Computed values

fluorinated w-ZnO(10-10), 11.9 F nm⁻², Cl atom (bonded to 2 Zn of the surface) of reacted SiH2Cl2 (split into ClFH2Si (with F from the slab, with no bond to the surface) and Cl (on Zn)), adsorption density 0.75 nm⁻² by r²SCAN ΔSCF on r²SCAN+rVV10 geometries (remark: not checked against measurements; the surface is metastable, as it has a lower form; other products may be lower) → ΔBE(Cl 2p3/2) vs. Cl bonded to Si in SiH2Cl2(g) -1.06 eV, Cl 2p3/2 binding-energy shift excluding final-state relaxation, relative to Cl bound to Si in gaseous SiH2Cl2 0.60 eV, core-hole screening part of the Cl 2p3/2 CLS relative to Cl bonded to Si in an isolated SiH2Cl2 molecule -1.66 eV
bare (001) surface of C54-TiSi2, Cl atom (bonded to Ti of the surface; Cl-surface Ti 2.26 Å; one of 2 alike) of reacted GeCl4 (split into Ge (on Si) and 4 × Cl (on Ti)), adsorption density 0.64 nm⁻² by RPBE ΔSCF on r²SCAN+rVV10 geometries (remark: not checked against measurements; the thin slab distorts; the surface is metastable, as it has a lower form; other products may be lower) → ΔBE(Cl 2p3/2) vs. Cl bonded to Ge in GeCl4(g) (adsorbate-free surface work function Φ added) -4.79 eV
Ir(111), with a quarter layer of O in fcc hollows (2×2), Cl atom (bonded to Mo, and to Ir of the surface; Cl-Mo 2.54 Å, Cl-surface Ir 2.41 Å) of intact adsorbed MoOCl4, coverage 0.98 per nm² by RPBE ΔSCF on r²SCAN+rVV10 geometries (remark: not checked against measurements; at best metastable, as a reacted form is lower) → ΔBE(Cl 2p3/2) vs. Cl bonded to Mo in MoOCl4(g) (adsorbate-free surface work function Φ added) -2.02 eV
bare hexagonal La2O3(0001), Cl atom (bonded to 3 La of the surface) of reacted Si2Cl6 (split into Cl4Si2 (on La and O) and 2 × Cl (on La)), coverage 0.83 per nm² by r²SCAN ΔSCF on r²SCAN+rVV10 geometries (remark: not checked against measurements; other products may be lower; a little less sure, as it converged slowly) → ΔBE(Cl 2p3/2) vs. Cl bonded to Si in Si2Cl6(g) -4.03 eV, core-hole screening part of the Cl 2p3/2 CLS relative to Cl bonded to Si in an isolated Si2Cl6 molecule -1.43 eV
beta-Si3N4 (0001) (clean surface), Cl atom (bonded to Ta, and to Si of the surface; Cl-Ta 2.85 Å, Cl-surface Si 2.08 Å) of intact adsorbed TaCl5, adsorption density 0.67 nm⁻² by HSE06 ΔSCF on r²SCAN+rVV10 geometries (remark: not checked against measurements; the surface is metastable, as it has a lower form; partly dissociated, with a bond stretched by over 18%) → ΔBE Cl 2p3/2 vs. gaseous TaCl5 reference averaged over 5 Cl atoms bonded to Ta -0.08 eV
OH-terminated m-ZrO2(-111) (4.5 bridging OH nm⁻²), Cl atom (bonded to Zr of the surface; accepting an H bond from O) of reacted HfCp2Cl2 (split into C10H10ClHf (on O) and Cl (on Zr)), adsorption density 0.75 nm⁻² by HSE06 ΔSCF on r²SCAN+rVV10 geometries (remark: not checked against measurements; other products may be lower) → core-level Cl 2p3/2 binding-energy shift (relative to Cl bonded to Hf in gaseous HfCp2Cl2) -1.59 eV
H_fcc/Ru(0001) at θ_H = 1, Cl atom (bonded to In; one of 3 alike) of intact adsorbed InCl3, adsorption density 0.99 nm⁻² by RPBE ΔSCF on r²SCAN+rVV10 geometries (remark: not checked against measurements) → ΔBE(Cl 2p3/2) vs. Cl bonded to In in InCl3(g) (adsorbate-free surface work function Φ added) -3.56 eV
bare cubic TaN(100), distorted, Cl atom (bonded to Ta, and to Ta of the surface; one of 4 alike) of intact adsorbed TaCl5, coverage 0.65 per nm² by PBEsol ΔSCF on r²SCAN+rVV10 geometries (remark: not checked against measurements; the thin slab distorts; the surface is metastable, as it has a lower form; the slab is probably too thin, so it may be 0.4 eV off) → ΔEB(Cl 2p3/2) + Φ(adsorbate-free surface), relative to the average over 5 Cl bonded to Ta in gaseous TaCl5 -3.05 eV
clean (100)-oriented TiN surface, Cl atom (bonded to Ti of the surface) of the adsorbed product of the step WCl5 → WCl4* + Cl*, adsorption density 0.86 nm⁻² by RPBE ΔSCF on r²SCAN+rVV10 geometries (remark: not checked against measurements; may be in another magnetic state; the product may have lower forms) → ΔBE(Cl 2p3/2) vs. Cl bonded to H in HCl(g) (adsorbate-free surface work function Φ added) -6.90 eV
adsorbate-free Cu(111), Cl atom (in AlCl2; bonded to Al, and to Cu of the surface) of the adsorbed product of the step AlCl3 → AlCl2* + Cl*, adsorption density 1.14 nm⁻² by r²SCAN ΔSCF on r²SCAN+rVV10 geometries (remark: not checked against measurements; the product may have lower forms) → ΔBE(Cl 2p3/2) vs. Cl bonded to Al in AlCl3(g) (adsorbate-free surface work function Φ added) -3.07 eV, Cl 2p3/2 BE shift, initial-state part (adsorbate-free surface WF added, reference: Cl bonded to Al in gas-phase AlCl3) -0.22 eV, Cl 2p3/2 BE shift due to final-state effects, referenced to Cl bound to Al in AlCl3 vapor (WF of the adsorbate-free surface added to the BE) -2.85 eV
OH-terminated amorphous HfO2 (6.7 OH nm⁻²), Cl atom (bonded to Sn, and to Hf of the surface) of intact adsorbed SnCl4, adsorption density 0.84 nm⁻² by HSE06 ΔSCF on r²SCAN+rVV10 geometries (remark: not checked against measurements; one small patch, and a learned potential made the glass) → ΔBE(Cl 2p3/2) vs. Cl bonded to Sn in SnCl4(g) -3.05 eV
adsorbate-free Co(0001), Cl atom (bonded to 3 Co of the surface; one of 4 alike) of reacted SnCl4 (split into Sn (on Co) and 4 × Cl (on Co)), adsorption density 1.19 nm⁻² by RPBE ΔSCF on r²SCAN+rVV10 geometries (remark: not checked against measurements; other products may be lower) → ΔBE(Cl 2p3/2) vs. Cl bonded to Sn in SnCl4(g) (adsorbate-free surface work function Φ added) -2.70 eV
hydroxylated anatase TiO2(001) surface (4.7 terminal OH/nm²), Cl atom (bonded to Ti; accepting an H bond from O; one of 2 alike) of intact adsorbed TiCl4, adsorption density 0.78 nm⁻² by PBEsol ΔSCF on r²SCAN+rVV10 geometries (remark: not checked against measurements; the real surface's full reconstruction is left out; a bond of the surface opens) → ΔBE(Cl 2p3/2) vs. Cl bonded to Ti in TiCl4(g) -1.80 eV
adsorbate-free Rh(111), Cl atom (bonded to Si, and to Rh of the surface; one of 3 alike) of intact adsorbed SiHCl3, adsorption density 1.01 nm⁻² by PBEsol ΔSCF on r²SCAN+rVV10 geometries (remark: not checked against measurements; at best metastable, as a reacted form is lower) → ΔBE(Cl 2p3/2) vs. Cl bonded to Si in SiHCl3(g) (adsorbate-free surface work function Φ added) -1.03 eV
clean (110)-oriented In0.5Ga0.5As surface, Cl atom (bonded to Cl) of intact adsorbed Cl2, adsorption density 0.69 nm⁻² by PBEsol ΔSCF on r²SCAN+rVV10 geometries (remark: not checked against measurements; the alloy is an ordered stand-in; at best metastable, as a reacted form is lower; less sure, as electrons probably drifted into a level that the hole pulls down) → Cl 2p3/2 binding energy shift relative to Cl bonded to Cl in gas-phase Cl2 -6.49 eV
beta-Ga2O3 (010) (clean surface), Cl atom (in Cl2Si; bonded to Si; one of 2 alike) of reacted SiCl4 (split into Cl2Si (on O) and 2 × Cl (on Ga)), adsorption density 0.73 nm⁻² by HSE06 ΔSCF on r²SCAN+rVV10 geometries (remark: not checked against measurements; the surface is metastable, as it has a lower form; other products may be lower) → ΔBE(Cl 2p3/2) vs. Cl bonded to Si in SiCl4(g) -1.11 eV